Calculated properties

Q: What does r²SCAN+rVV10 give for the band of the Si-O stretch of OH bonded to Si (the higher in wavenumber of 2 such; one mode per cell) at the reacting site after the step O-Ru(EtCp)* + N2H4 → O-Ru(NHNH2)* + EtCpH (earlier: Ru(EtCp)(dmpd) binds at O-H and loses dmpd as Hdmpd; dmpd = 2,4-dimethylpentadienyl) on OH-terminated α-cristobalite SiO2(101) with 4.9 single Si-OH groups per nm² (1.6 nm² cell) (remark: such values missed their lab check in r2SCAN+rVV10; the product may have lower forms)?
A: The ν̃_harm is 994 cm⁻¹.

Q: What does PBEsol give for the band of the Si-H stretch of SiH bonded to three Si (the higher in wavenumber of 2 such; one mode per cell) at the reacting site after the step Si-H* + Hf(NEt2)4 → Si-Hf(NEt2)3* + HNEt2 on Si(100)-(2×1), with one H on each dimer atom (1.2 nm² cell) (remark: the product may have lower forms)?
A: The ν̃_harm is 2103 cm⁻¹.